We ran HSE12 on a neutral Al antisite on the La site (Al_La) in cubic La₆Al₂O (Fm3̄m) (supercell of 36 atoms) and found that its electronic DOS in a window of about ±0.4 eV centered on the Fermi energy is 0.622 states/eV per atom.

We ran optB88-vdW on a Zn-on-Cu substitution (Zn_Cu) (7-fold site) in trigonal YCu₃P₂ (P3̄m1) (16.7% Zn-doped) and found that its electronic DOS in a window of about ±0.4 eV centered on the Fermi energy is 0.234 states/eV per atom.

When tetragonal Y₄Pt₄GaSn (P4/m) is calculated with GGA-PBEsol, the electronic DOS in a window of about ±0.4 eV centered on the Fermi energy is 0.583 states/eV per atom.

When neutral interstitial H (Hᵢ) in tetragonal Fe₂Ni₉Cu (P4/mmm) (supercell of 48 atoms) is calculated with r²SCAN, the electronic DOS in a window of about ±0.4 eV centered on the Fermi energy is 0.686 states/eV per atom, the spin polarization P close to the Fermi level is -59.64 %, the net μ_spin per cell is 47.33 μB and the largest atomic spin magnetic moment is 3.111 μB.